Computed values

Within r²SCAN+SOC, Co2AgTi (space group P4/mmm, no. 123) (remark: doubtful) is found to have a net magnetic moment of 0.24 μB/atom.
Within r2SCAN meta-GGA, CoUPbBaO6 (space group P4/nmm, no. 129) (remark: doubtful) is found to have a net magnetic moment of 0.30 μB/atom.
TaWCo3Al3 (space group Pmm2) was studied in DFT (PBEsol), where its net magnetic moment equals 0.09 μB/atom.
Within PBEsol+SOC, Ni3Mg5O8 (space group R-3m, no. 166) (spin-parallel state) is found to have a net magnetic moment of 0.37 μB/atom.